First-principles data

At the r²SCAN on HSE06 geometries level, S on C's site in C [Fd-3m] (charge +1, spin 1/2, about C3v symmetry, nucleus: C with 3 C at 1.52 to 1.54 Å and 1 S at 1.69 Å, 1.69 Å from the atom with the most spin, mean of 3 alike) (remark: in a test radical the isotropic part was over 25% off the all-electron value) shows a ¹³C isotropic hyperfine parameter a_iso of 56.9 MHz and an anisotropic ¹³C HFC A_aniso (A∥ = A_iso + 2A_aniso) of 4.96 MHz.
At the PBEsol on HSE06 geometries level, the Be_Si–Sc_Si center in 4H-silicon carbide [P6₃mc] (4H polytype, charge -2, spin 1/2, on the hexagonal site of Si and the quasi-cubic site of Si, about Cs symmetry, nucleus: C with 2 Si at 1.83 Å, 1 Be at 1.88 Å and 1 Sc at 2.11 Å, with the most spin) shows a ¹³C isotropic hyperfine parameter a_iso of 53.0 MHz, an anisotropic ¹³C HFC A_aniso (A∥ = A_iso + 2A_aniso) of 44.0 MHz and a spin density integrated over the atom's Voronoi cell of 0.472 electrons.
At the hybrid DFT (HSE06) level, the C_Al–La_Al center in alpha-alumina [R-3c] (charge 0, spin 1/2, about C1 symmetry, nucleus: C with 3 O at 1.34 to 1.42 Å, part of the defect and with the most spin) shows a ¹³C isotropic hyperfine parameter a_iso of 677 MHz, an anisotropic ¹³C HFC A_aniso (A∥ = A_iso + 2A_aniso) of 74.2 MHz, a spin density integrated over the atom's Voronoi cell of 0.688 electrons, a net s-electron spin within the atom's projector augmented-wave sphere of 0.098 electrons and a PAW-sphere p spin population of the atom of 0.374 electrons.